Q: What does r2SCAN meta-GGA give for tetragonal MnCoRh4Ga2 intermetallic in P4/mmm?
A: The electrons per atom (filled shells, Ga 4s) is 1.2, the band centre from the Fermi level (filled shells, Ga 4s) is -7.40 eV, the electrons per atom (filled shells, Ga 4p) is 2.3 and the band centre from the Fermi level (filled shells, Ga 4p) is -3.98 eV.

Task: estimate the r2SCAN meta-GGA result for hexagonal Ni6RhIr intermetallic in P-6m2.
Answer: field gradient Vzz (Ir) 1.23 ×10²¹ V/m², field gradient's asymmetry (Ir) 0.00, quadrupole coupling size (Ir) 24.3 MHz and highest NQR line (Ir) 12.1 MHz

Task: estimate the HSE06 hybrid DFT result for the random-alloy phase of CdSnAs0.2P1.8 in I-42d.
Answer: calculated band gap with spin-orbit coupling 1.09 eV

Q: What does r2SCAN with HSE06 band edges give for Ba_i in tetragonal Ba3SiO5 in I4/mcm (remark: further charges may be stable)?
A: The zero phonon line (hole capture at charge 0) is 4.02 eV, the relaxation energy (hole capture at charge 0) is 0.81 eV, the mean phonon energy (hole capture at charge 0) is 35 meV, the classical barrier to nonradiative capture (hole capture at charge 0) is 3.18 eV, the emission peak if radiative (hole capture at charge 0) is 3.21 eV and the emission width at 300 K (hole capture at charge 0) is 0.52 eV.

Q: What does r2SCAN meta-GGA give for recoil-free γ-ray resonance absorption by gold-197 in tetragonal Pt6AuSn intermetallic in P4/mmm?
A: The quadrupole splitting (Au) is 0.12 mm/s, the field gradient Vzz (Au) is 1.17 ×10²¹ V/m² and the field gradient's asymmetry (Au) is 0.00.

Task: estimate the HSE06+SOC result for TlPbI3 in Cmcm.
Answer: undoped Seebeck coefficient (900 K) -684 μV/K

Task: estimate the r2SCAN+U+rVV10 result for monoclinic CrH2Br6 in C2/c.
Answer: distance to the next valence band of its spin 0.00 eV

Q: What does HSE06+SOC give for p-type carriers in orthorhombic RbVO3 (rubidium vanadium oxide) in Pbcm (remark: The holes are so heavy that they may hop rather than move in bands, which the calculation assumes)?
A: The Seebeck coefficient at 900 K (doping 1e+18 per cm³) is 886 μV/K, the Seebeck coefficient at 900 K (doping 1e+19 per cm³) is 688 μV/K, the Seebeck coefficient at 900 K (doping 1e+20 per cm³) is 489 μV/K and the Seebeck coefficient at 900 K (doping 1e+21 per cm³) is 291 μV/K.

Q: What does r2SCAN+SOC give for tetragonal Y2FeNiC (yttrium iron nickel carbide) in P4/mmm?
A: The magnetic anisotropy constant is 0.11 MJ/m³ and the magnetic anisotropy energy is 0.058 meV per magnetic atom.

Task: estimate the HSE06 hybrid DFT result for cubic KLi4Cu3F12 (potassium lithium copper fluoride) in Im-3.
Answer: calculated band gap 0.50 eV

Q: What does r2SCAN+rVV10 give for Pbcn W2C(010) on F-43m ErAuSn(110)?
A: The shortest distance across is 2.30 Å and the interface dipole is 0.48 eV.

Q: What does r2SCAN+SOC give for tetragonal Sc2CrAuC (scandium chromium gold carbide) in P4/mmm?
A: The orbital moments (spins along c, Sc) is -0.008 μB, the orbital moments (spins along c, Cr) is -0.011 μB, the orbital moments (spins along c, Au) is 0.037 μB, the orbital moments (spins along a, Sc) is 0.006 μB and the orbital moments (spins along a, Au) is 0.025 μB.